## Ga2 In2 S3 Se1, isolated sheet
DFT-PBEsol results
remark: doubtful
direction-averaged hole mass mh (harmonic mean): 0.321 mₑ

## Ge3 S2 Sn1 Te2 (Pm)
DFT-PBEsol results
direction-averaged hole mass mh (harmonic mean): 0.325 mₑ

## Ga2 Se1 Te1 (P63mc), isolated sheet, 4-layer stack
PBE+D3(BJ) results
direction-averaged hole mass mh (harmonic mean): 1.251 mₑ

## In1 S1 (P63/mmc), isolated sheet, thickness 1 layer
DFT-PBEsol results
direction-averaged hole mass mh (harmonic mean): 5.080 mₑ

## Al3 B2 Ga1 N6 (Cm)
DFT-PBE results
remark: doubtful
direction-averaged hole mass mh (harmonic mean): 0.869 mₑ

## Al1 N3 Sc1 Y1 (P3m1)
DFT (LDA) results
remark: doubtful: the gap is so narrow that the bands may be inverted
direction-averaged hole mass mh (harmonic mean): 0.421 mₑ

## In2GaB3Al2P8 (Pm)
SCAN results
direction-averaged hole mass mh (harmonic mean): 0.296 mₑ

## 2H-WTe2 (P63/mmc), sheet, 2 layers
MS2 results
direction-averaged hole mass mh (harmonic mean): 0.400 mₑ

## Bi1 I2 S2 Sb1 (Pmc21)
PBEsol+D3(BJ) results
direction-averaged hole mass mh (harmonic mean): 0.377 mₑ

## Na1 S1 Se1 Y1 (Cm)
DFT-PBEsol results
direction-averaged hole mass mh (harmonic mean): 0.500 mₑ
Voigt–Reuss–Hill shear modulus: 28.79 GPa
Hill-averaged Young's modulus: 70.98 GPa
frequency of the highest optical mode at Γ in the computed cell: 255.2 1/cm
energy relative to the composition-weighted average of NaYS2 and NaYSe2 in their R-3m forms: 5.172 meV/atom
Poisson's ratio νH in the Hill approximation: 0.233

## Hf4S3Se5 (Cm), sheet, 1 layer
PBE+D3(BJ) results
direction-averaged hole mass mh (harmonic mean): 0.190 mₑ

## O7 S1 Si2 Sn1 Zr1 (Cm)
DFT-r2SCAN results
direction-averaged hole mass mh (harmonic mean): 1.366 mₑ
energy relative to the composition-weighted average of Zr2Si2SO7 and Sn2Si2SO7 in their Cm forms: -24.47 meV/atom

## Ge1 Hf2 O8 Si1 (I-4)
DFT-PBEsol results
remark: doubtful
direction-averaged hole mass mh (harmonic mean): 1.429 mₑ

## O4 Si1 Ti1 (Pmc21)
DFT (LDA) results
remark: doubtful
direction-averaged hole mass mh (harmonic mean): 1.563 mₑ

## Ga4 S3 Se1 (Cm), isolated sheet, thickness 1 layer
r2SCAN+D3(BJ) results
remark: doubtful
direction-averaged hole mass mh (harmonic mean): 2.871 mₑ

## Zr2Se3S, sheet
GFN1-xTB (tight binding) results
direction-averaged hole mass mh (harmonic mean): 0.439 mₑ